Computed values

zirconium sulfide (ZrS₂) (space group No. 186) by HSE06+SOC => Seebeck coefficient α at 900 K without doping -126 μV/K